Computed values

Mo3Rb2As3 (P-6m2), Cs(Rb) defect (site 1 of 2), 1 in 8; DFT (LDA); density of states within about 0.4 eV of the Fermi level: 0.555 states/eV per atom
Th2S2SeH2, Te(Se) defect in a sheet, 1 in 4; r²SCAN+D4; substitution energy: 1.07 eV
PNO (I212121), Si(P) defect, 1 in 12; DFT-PBEsol; calculated widest gap near the Fermi level: 4.949 eV; calculated gap between filled and empty levels: 0.040 eV
YInAl4N6 (Cm), Sc substituting for Al (site 1 of 2), 1 in 12; r²SCAN+rVV10; substitution energy: 0.07 eV
Mo2C (P-31m), B substituting for C (site 1 of 2), 1 in 9; BEEF-vdW; density of states within about 0.4 eV of the Fermi level: 0.645 states/eV per atom
Y2RuCo (Fm-3m), (110) surface, 7.1 Å film; DFT (r2SCAN) (remark: doubtful: the reference from which the result counts may be unsound); surface energy: 1.37 J/m2
D024 Pt3Zr (P63/mmc), Ta(Zr) defect (site 2 of 2), 1 in 8; r²SCAN+D3(BJ)-ATM; substitution energy: 1.89 eV
ZnLiBO3 (P-1); HISS; calculated widest gap near the Fermi level: 6.558 eV; calculated gap between filled and empty levels: 6.558 eV
NiZr2Si2 (C2/m), (010) surface plane, 5.8 Å film; hybrid DFT (HSE06); work function: 4.07 eV
ZrMnFeP2 (I-4m2), Hf substituting for Zr, 1 in 5; DFT (LDA); density of states within about 0.4 eV of the Fermi level: 0.632 states/eV per atom
Hf4Sb2AsP, (11-20) slab, about 8 Å thick, with B for the outermost P; DFT-PBEsol; work function: 4.18 eV
Ti3TaNb2Ge4 (Amm2); PET-OMat-S (machine-learned potential); volume: 16.5 Å³/atom
Au2NiCd3 (P4/mmm); DFT-PBEsol; density of states within about 0.4 eV of the Fermi level: 0.389 states/eV per atom
AgNCO (P21/m), Sn substituting for N, 1 in 8; HSE06+D3(BJ) (remark: doubtful: it includes the strain energy of another functional's geometry); substitution energy: 2.90 eV
BaGe7As3P9 (P1); SevenNet-l3i5 (machine-learned potential); transverse speed of sound in a polycrystal: 2.052 km/s; elastic Debye temperature: 238.7 K
Zn5Pd4Zr (P4/mmm); DFT (LDA); density of states within about 0.4 eV of the Fermi level: 0.433 states/eV per atom
Cu2SiS3 (Cmc21); DFT (LDA); calculated widest gap near the Fermi level: 1.254 eV; calculated gap between filled and empty levels: 1.254 eV; vs experiment: Cu2SiS3 (phase not stated): band gap 2.56 eV
Pd2ZrO6 (P-31m), (11-20) surface plane, 10.2 Å film; HISS; calculated smallest direct gap: 2.604 eV
Ti8HfNi9 (P31m); DFT (r2SCAN); volume: 13.6 Å³/atom
V3C (Pmmn), (100) surface plane, 4.1 Å film; HISS; density of states within about 0.2 eV of the Fermi level: 0.733 states/eV per atom
Al4CaBaSe4Te4 (C222); DFT-PBEsol (remark: doubtful: the cell and its end members may not have kept one structure); energy of mixing from BaAl2Se2Te2 and CaAl2Se2Te2 in the Cccm structure: 1.953 meV/atom
NiPt8 (I4/mmm), (001) surface plane, 3.9 Å film; MEAM (force field); surface energy: 2.20 J/m2
cubic perovskite rubidium manganese trichloride; DFT (LDA); largest spin moment on one atom: 4.198 μB; vs experiment: RbMnCl3 (phase not stated): ordered moment 3.9 μB (for Mn, 4.2 K, from (100)+(003)+(101) magnetic lines, neutron diffraction)
UAsS (P4/nmm), (100) surface, 9.5 Å film; DFT-PBEsol; density of states within about 0.2 eV of the Fermi level: 1.801 states/eV per atom; spin polarisation near the Fermi level: 83.10 %; largest spin moment on one atom: 1.954 μB
BaMg3 (P63/mmc), (0001) surface, 5.4 Å film; hybrid DFT (HSE06); ionization energy: 2.61 eV
ordered AlAs0.2Sb0.8 (Imm2), (100) surface plane, 6.4 Å film; hybrid DFT (HSE06); calculated smallest direct gap: 0.834 eV
In2SrN2 (P63/mmc); DFT-PBEsol; hole mass (harmonic mean over directions): 0.114 m_e; shear modulus (Hill average): 60.18 GPa; Young's modulus (Hill average): 149.9 GPa; elastic constant C11: 189.8 GPa; elastic constant C12: 51.72 GPa
Sc8C3N (R-3m), neutral V(C) defect, 24-atom cell; r²SCAN+rVV10; density of states within about 0.4 eV of the Fermi level: 0.711 states/eV per atom
Zn6S5Te (R3), Cl(S) defect (site 3 of 3), 1 in 20; DFT-PBEsol; substitution energy: 1.56 eV
InHfSe2 (R3m); r²SCAN-L (remark: doubtful: it includes the strain energy of another functional's geometry); formation energy: -1.01 eV/atom
PdPb2Cl6 (P21/c), (001) surface plane, 4.0 Å film; HISS+SOC; electron affinity: 4.34 eV
Al4RhMg2Ge2 (C2/m), Sn(Al) defect, 1 in 16; DFT-PBEsol; density of states within about 0.4 eV of the Fermi level: 0.278 states/eV per atom